Computed values

r2SCAN, for the best-conducting or the mean polarisation predicts that CuAl (Pm-3m) has an energy of the lowest plasmon for the best-conducting or the mean polarisation of 16.52 eV. r²SCAN predicts that samarium(III) telluride (Pnma) (remark: 4f moments left out) has a magnetic moment of 0.00 μB/atom. derived from perturbation theory for the dielectric response (r2SCAN) predicts that lutetium oxyiodide (Pmmn) has a difference between the two largest principal indices of 0.154. G0W0 from r2SCAN (with r2SCAN's spin-orbit coupling added) predicts that Cd2P3Cl (C2/c) has a calculated least direct gap by G0W0 with spin-orbit coupling of 2.54 eV and a calculated excess of the least direct gap over the band gap by G0W0 with spin-orbit coupling of 0.45 eV.